- Hg5S4SeTeZn (space group Pm, #6), at p = 2 GPa: Hartree-Fock (remark: doubtful) calculated direct band gap 5.773 eV
- Hg2MgTe4Zn (space group R3m, #160): GGA-PBEsol (remark: doubtful: the gap is so narrow that the bands may be crossed or inverted) calculated direct band gap 0.113 eV